Pd1 Sc2 (Fd$\bar{3}$m), Hf substituting for Sc (HfSc) (14-fold site), on 1 of 16 sublattice sites by PBEsol => substitutional energy 0.37 eV
Al6 Pt1 Rh5 (C2/m), Ge substituting for Al (GeAl) (next to 6 Al, 2 Pt and 6 Rh), on 1 of 18 sublattice sites by optB88-vdW (remark: doubtful: it includes the strain energy of another functional's geometry) => substitutional energy 2.16 eV
Au1 Mn3 N1 (Pm$\bar{3}$m), C substituting for N (CN), on 1 of 8 sublattice sites by PBEsol (remark: not the ground state) => substitutional energy 1.20 eV
Pt1 S6 Sn1 Ta1 (P1), vanadium substituting for Ta, on 1 of 4 sublattice sites by r²SCAN+rVV10 (remark: doubtful: the cells may differ in a second way, such as a distortion that only some of them made, so their differences needn't come from the stated change) => substitutional energy -0.93 eV
Cu2HgSnS4 (I-42m), Zn substituting for Hg, 1 in 4 by PBEsol => substitutional energy -1.13 eV
1T-ZrTe$_2$ (P$\bar{3}$m1), Ru substituting for Zr (RuZr), on 1 of 9 sublattice sites by rVV10 => substitutional energy 2.84 eV
Cu1 O3 Sr2 (Immm), Re substituting for Sr (ReSr), on 1 of 10 sublattice sites by MACE-MPA-0 (machine-learned potential) => substitutional energy 4.09 eV
Ge2 N4 Zr1 (R3m), Sb substituting for Ge (SbGe) (3-fold site), on 1 of 8 sublattice sites by PET-OMat-S (machine-learned potential) => substitutional energy 1.15 eV